- SnO2 (amorphous), reaction Sn-O + CH3OH → Sn-OCH3 + H-O of one molecule with one Sn-O bond, at one 2.28 Å bond picked as typical, with the attacked Sn bonded to 6 O, and the leaving O to 3 Sn at angles of 100° and 136° to the bond, in the product: r2SCAN+rVV10 (remark: a learned potential made the glass; other bonds change too; the molecule falls apart with no barrier) Bader charge of the attacked Sn 2.52 e, Bader charge of the leaving O -1.25 e, Bader charge of the molecule's O -1.24 e, Bader charge of the transferred H 0.63 e
- ZnSnO3 (amorphous), reaction Sn-O + H2O → Sn-OH + H-O of one molecule with one Sn-O bond, at one 2.29 Å bond picked for a low product, with the attacked Sn bonded to 6 O, and the leaving O to 2 Zn and 2 Sn at angles of 97°, 102° and 133° to the bond, in the product: r2SCAN+rVV10 (remark: a learned potential made the glass; other bonds change too; the attacked bond doesn't fully break) Bader charge of the attacked Sn 2.55 e, Bader charge of the leaving O -1.33 e, Bader charge of the molecule's O -1.30 e, Bader charge of the transferred H 0.64 e